Task: estimate the r2SCAN + spin-orbit coupling result for electrons in ErAgGe (P-62m) (remark: The undoped crystal's own electrons and holes change the coefficient by 10 μV/K or more up to 10²⁰ per cm³ at 300 K, up to 10²¹ at 600 K and up to 10²¹ at 900 K, and the second set's often at heavier doping and lower temperature too. Those values hang on the overlap, and on giving electrons and holes the same relaxation time. r2SCAN can close a real gap. In the DFT code and without spin-orbit coupling, HSE06 gives these bands no gap).
Answer: thermopower at 600 K for a doping level of 1e+18 cm⁻³ -15 μV/K, thermopower at 600 K for a doping level of 1e+19 cm⁻³ -16 μV/K, thermopower at 600 K for a doping level of 1e+20 cm⁻³ -21 μV/K and thermopower at 600 K for a doping level of 1e+21 cm⁻³ -28 μV/K